{"formula": "C", "sg": "Fd3̄m", "case": "periodically ordered alloy containing 1 Ga_C per 16 C lattice sites, charge-neutral C₁₅Ga cell with F4̄3m symmetry, sheared on the (111) plane in the [112̄] direction, remaining stresses relaxed to zero", "xc": "r2SCAN", "bond length d of the most stretched C–C pair at a shear strain of 17.5% [Å]": 1.771, "bond length d of the most stretched C–C pair at a shear strain of 21% [Å]": 1.810, "bond length d of the most stretched C–C pair at a shear strain of 22.8% [Å]": 1.855, "bond length d of the most stretched C–C pair at a shear strain of 23.6% [Å]": 1.887, "bond length d of the most stretched C–C pair at a shear strain of 24.1% [Å]": 1.969}